Simulation summary

Compound & System & Theory & Remark & Result \\
\hline
amorphous HfO$_2$ surface at a coverage of 6.7 OH per nm² & C atom (bonded to 2 H, O and C; one of 4 alike) of intact adsorbed Si(OEt)4, at a coverage of 0.84/nm² & PBEsol ΔSCF on r²SCAN+rVV10 geometries & not checked against measurements; one small patch, and a learned potential made the glass; a bond of the surface opens & core-level C 1s binding-energy shift (relative to C bonded to 2 H, O and C in gaseous Si(OEt)4) -0.95 eV \\
bare α-Al$_2$O$_3$ (0001) substrate & C atom (bonded to 3 H and C; C-C 1.52 Å; one of 3 alike) of intact adsorbed W(NtBu)2(NMe2)2, at a coverage of 0.73/nm² & HSE06 ΔSCF on r²SCAN+rVV10 geometries & not checked against measurements & core-level C 1s binding-energy shift (relative to C bonded to 3 H and C in gaseous W(NtBu)2(NMe2)2) 0.32 eV \\
amorphous SiO$_2$ surface at a coverage of 4.1 OH per nm² & C atom (in a molecule with no bond to the surface; bonded to H and 2 N) of intact adsorbed imidazole, at a coverage of 0.69/nm² & PBEsol ΔSCF on r²SCAN+rVV10 geometries & not checked against measurements; one small patch, and a learned potential made the glass; the surface is metastable, as it has a lower form & core-level C 1s binding-energy shift (relative to C bonded to H and 2 N in gaseous imidazole) -0.16 eV \\
clean TiN(100) & C atom (bonded to N and 2 C; 4.2 Å above the adsorbate-free surface's top heavy atom) of intact adsorbed benzotriazole, at a coverage of 0.86/nm² & PBEsol ΔSCF on r²SCAN+rVV10 geometries & not checked against measurements; the hole is probably overscreened in this small cell; a charge-transfer final state, so the main line may lie higher & core-level C 1s binding-energy shift (relative to C bonded to N and 2 C in gaseous benzotriazole, 1.36, 1.39 and 1.41 Å from its heavy neighbours, after adding the adsorbate-free surface's work function) -2.45 eV \\
Ru(0001)-(2×2) with 0.25 ML of O in hcp sites & C atom (in C7H9; bonded to 3 C, and to Ru of the surface) of the adsorbed product of the step Ru(EtCp)2 → Ru(EtCp)* + EtCp*, at a coverage of 0.99/nm² & PBEsol ΔSCF on r²SCAN+rVV10 geometries & not checked against measurements; the product may have lower forms & core-level C 1s binding-energy shift (relative to C bonded to 3 C and Ru in gaseous Ru(EtCp)2, after adding the adsorbate-free surface's work function) -0.38 eV \\
clean RuAl(110) & C atom (bonded to 3 H and Al, and to Ru of the surface) of intact adsorbed AlMe2(OiPr), at a coverage of 1.00/nm² & PBEsol ΔSCF on r²SCAN+rVV10 geometries & not checked against measurements; at best metastable, as a reacted form is lower & C 1s core-electron binding energy shift (ΔCEBE) from C bonded to 3 H and Al in an isolated AlMe2(OiPr) molecule, with the adsorbate-free slab's work function added -1.15 eV \\
SiO$_2$ on the polar planes of SiC (4H polytype, model 4) & C atom (bonded to 3 Si at 1.79 to 1.80 Å; 2.0 Å from the defect's centre; 5.9 Å into the 4H-SiC from the interface at the C face (000-1) of 4H-SiC) at a Si vacancy (charge -2; spin moment 2 μB; 3.9 Å into the 4H-SiC from the interface at the C face (000-1) of 4H-SiC) in a stack & PBEsol ΔSCF on HSE06 geometries & atoms' shifts narrowly missed their lab check; one small model of the interface; the mean of any spin-split line & C 1s BE shift (reference: mean peak position inside defect-free 4H-SiC) -2.31 eV \\
bare Si(100) p(2×2) surface with tilted dimers & C atom (bonded to H and 2 C, and to Si of the surface; one of 2 alike) of intact adsorbed benzotriazole, at a coverage of 0.85/nm² & PBEsol ΔSCF on r²SCAN+rVV10 geometries & not checked against measurements & core-level C 1s binding-energy shift (relative to C bonded to H and 2 C in gaseous benzotriazole, 1.38 and 1.41 Å from its heavy neighbours) -0.63 eV \\